Calculated properties

Formula & Symmetry & Case & Theory & Remark & Result \\
\hline
adsorbate-free Mo (110) facet & - & surface Mo atom (bonded to 10 Mo, and to 2 C and Ru of the adsorbate; level with the adsorbate-free surface's top heavy atom) beside reacted tricarbonyl(2,3-dimethylbutadiene)ruthenium (split into C8H10O2Ru (on Mo) and CO (on Mo)), coverage 0.89 per nm² & r2SCAN on r2SCAN+rVV10 geometries & other products may be lower & Q_Bader of Mo (ground state) 0.44 e; final-state Bader charge of Mo, including the core-hole charge -0.05 e \\
2H-MoS2 & P63/mmc & N on S's site next to O on S's site, 2H polytype, at the measured lattice, charge -1 & r2SCAN & - & average partial charge from Bader analysis of 3 molybdenum atoms 1.7 Å away from the defect center 1.50 e; average partial charge from Bader analysis of 4 sulfur atoms 3.4 Å away from the defect center -0.65 e; average partial charge from Bader analysis of 7 sulfur atoms 3.5 Å away from the defect center -0.65 e \\